{"formula": "Ag₃AuPt₂", "sg": "P-3m1, trigonal", "case": "(0001) slab, film thickness 14.1 Å", "xc": "vdW-DF-cx", "remark": "doubtful: it includes the strain energy of another functional's geometry", "surface formation energy [J/m^2]": 1.46}
{"formula": "InCu₂IrSc₄", "sg": "R-3m, rhombohedral", "case": "(11-20) slab, film thickness 7.0 Å", "xc": "r2SCAN", "surface formation energy [J/m^2]": 1.36}
{"formula": "CrLaAs₂", "sg": "R-3m, rhombohedral", "case": "(11-20) slab, film thickness 6.0 Å", "xc": "PBEsol", "surface formation energy [J/m^2]": 1.20}
{"formula": "Ga₂YLa", "sg": "P4/mmm, tetragonal", "case": "(110) slab, film thickness 20.5 Å", "xc": "PBEsol", "surface formation energy [J/m^2]": 1.06}
{"formula": "Zn₃Zr", "sg": "P6₃/mmc, hexagonal", "case": "(0001) slab, film thickness 10.8 Å", "xc": "r²SCAN+SOC", "surface formation energy [J/m^2]": 1.57}
{"formula": "AlGaAsSb", "sg": "R3m, rhombohedral", "case": "(11-20) slab, film thickness 8.4 Å", "xc": "HSE03", "remark": "doubtful: it includes the strain energy of another functional's geometry", "surface formation energy [J/m^2]": 0.56}
{"formula": "SnSiO₄", "sg": "Cmmm, orthorhombic", "case": "(010) slab, film thickness 6.4 Å", "xc": "r2SCAN", "surface formation energy [J/m^2]": 1.23}
{"formula": "WNbGe₄", "sg": "C2/m, monoclinic", "case": "(110) slab, film thickness 12.4 Å", "xc": "PBEsol", "surface formation energy [J/m^2]": 1.88}
{"formula": "Ir2CoNi", "sg": "I-4m2", "case": "(100) surface, 5.4 Å film", "xc": "HSE06", "remark": "doubtful: it includes the strain energy of another functional's geometry", "surface formation energy [J/m^2]": 1.39}
{"formula": "paramontroseite vanadium dioxide", "sg": "Pnma, orthorhombic", "case": "(100) slab, film thickness 9.3 Å", "xc": "r2SCAN", "surface formation energy [J/m^2]": 0.53}
{"formula": "Pb₂CGe", "sg": "R3m, rhombohedral", "case": "(11-20) slab, film thickness 4.0 Å", "xc": "r2SCAN", "surface formation energy [J/m^2]": 0.46}
{"formula": "Zn₂Ir₃Fe", "sg": "Cmmm, orthorhombic", "case": "(010) slab, film thickness 6.3 Å", "xc": "r2SCAN", "surface formation energy [J/m^2]": 2.37}
{"formula": "WNbTa₂C₃", "sg": "R3m, rhombohedral", "case": "(11-20) slab, film thickness 6.2 Å", "xc": "HSE06", "remark": "doubtful: it includes the strain energy of another functional's geometry", "surface formation energy [J/m^2]": 3.43}
{"formula": "NbNiSi2", "sg": "P4/nmm", "case": "(100) surface, 7.1 Å film", "xc": "TM", "remark": "doubtful: it includes the strain energy of another functional's geometry", "surface formation energy [J/m^2]": 2.72}
{"formula": "Al₂NiPd₃Zr₂", "sg": "P3m1, trigonal", "case": "(11-20) slab, film thickness 6.3 Å", "xc": "PBEsol", "surface formation energy [J/m^2]": 1.98}
{"formula": "Nb4CrSi3", "sg": "I4/mcm", "case": "(101) surface, 10.9 Å film", "xc": "HSE06", "remark": "doubtful: it includes the strain energy of another functional's geometry", "surface formation energy [J/m^2]": 2.57}
{"formula": "Co₂Rh", "sg": "P4/nmm, tetragonal", "case": "(100) slab, film thickness 3.9 Å", "xc": "PBEsol", "surface formation energy [J/m^2]": 2.77}
{"formula": "MnK₂H₆", "sg": "Fm-3m, cubic", "case": "(110) slab, film thickness 8.6 Å", "xc": "PBEsol", "surface formation energy [J/m^2]": 0.20}
{"formula": "Au₃GeSb", "sg": "P-1, triclinic", "case": "(010) slab, film thickness 12.4 Å", "xc": "PBEsol", "surface formation energy [J/m^2]": 0.46}
{"formula": "Pt₆Rh₂Ru", "sg": "C2/m, monoclinic", "case": "(010) slab, film thickness 3.9 Å", "xc": "optPBE-vdW", "remark": "doubtful: it includes the strain energy of another functional's geometry", "surface formation energy [J/m^2]": 2.17}
{"formula": "magnesium sesquicarbide", "sg": "C2/m, monoclinic", "case": "(100) slab, film thickness 9.3 Å", "xc": "PBEsol", "surface formation energy [J/m^2]": 1.78}
{"formula": "MgZn5O6", "sg": "C2/m", "case": "(100) surface, 12.8 Å film", "xc": "MACE-MPA-0 (machine-learned potential)", "surface formation energy [J/m^2]": 0.64}
{"formula": "Al₃ZnTi₂", "sg": "Cmmm, orthorhombic", "case": "(100) slab, film thickness 7.7 Å", "xc": "LDA", "remark": "doubtful: it includes the strain energy of another functional's geometry", "surface formation energy [J/m^2]": 2.08}
{"formula": "GaPtTi", "sg": "P6₃/mmc, hexagonal", "case": "(11-20) slab, film thickness 6.5 Å", "xc": "PBEsol", "surface formation energy [J/m^2]": 2.02}